Simulation summary

Compound	Symmetry	Case	Method	Cell volume per atom [Å³ per atom]
CuGaSi2O6	R3, No. 146	-2% biaxial strain in the (0001) plane	HSE06	8.6
Mn2Co3Al	Cmmm, No. 65	+1% uniaxial strain along [001]	PET-OMat-S (machine-learned potential)	11.5